MgSnO3 (magnesium metastannate) (P2_1/m); HSE06; shortest bond length from Sn to its first coordination sphere 2.000 Å; maximum first-shell bond length around tin 2.171 Å
SnSi4Ge2C (Cm); r²SCAN; shortest bond length from Sn to its first coordination sphere 2.551 Å; maximum first-shell bond length around tin 2.614 Å
Sn2Pb3CdS6 (Pm); PBEsol; shortest bond length from Sn to its first coordination sphere 2.691 Å; maximum first-shell bond length around tin 3.163 Å
Sn5Mg (P-62m); PBEsol (remark: doubtful: the k-mesh, or the interpolation on it, may be too coarse); shortest bond length from Sn to its first coordination sphere 3.211 Å
Si4GeSn3 (Cm); r²SCAN; shortest bond length from Sn to its first coordination sphere 2.578 Å; maximum first-shell bond length around tin 2.728 Å
PbCdSn2Se4 (P2/m); r²SCAN; shortest bond length from Sn to its first coordination sphere 2.959 Å; maximum first-shell bond length around tin 3.060 Å
SnInCu10 (C2/m); r²SCAN; shortest bond length from Sn to its first coordination sphere 2.649 Å; maximum first-shell bond length around tin 2.730 Å
SnIrSe4 (C2/m); r²SCAN+D3(BJ); shortest bond length from Sn to its first coordination sphere 2.698 Å; maximum first-shell bond length around tin 2.721 Å
SnIn4O8 (C2/m); r²SCAN; shortest bond length from Sn to its first coordination sphere 2.009 Å; maximum first-shell bond length around tin 2.132 Å
Sn2TiSe6 (C2/m); r²SCAN+rVV10; shortest bond length from Sn to its first coordination sphere 2.682 Å; maximum first-shell bond length around tin 2.746 Å